First-principles data

Compound & Case & Method & Remark & Surface excess stress per side of the slab, parallel to the 5.01 Å cell axis (negative if compressive) [N/m] & Excess stress per surface transverse to the 5.01 Å cell edge (positive values tensile) [N/m] & Absolute excess shear stress per surface along the 5.01 Å lattice vector [N/m] \\
\hline
free-standing (001) slab of polar orthorhombic (Pca21) HfO₂ with 4 cation layers & c as the polar axis, 1 O²⁻ taken from the negative surface and placed on the positive one per 1×2 cell of area 52 Å², polarity that of the as-cut slab & r²SCAN+rVV10 & not checked against measurements; the film left that phase as it relaxed, and what it became depends on the search & -1.80 & 2.39 & 0.79 \\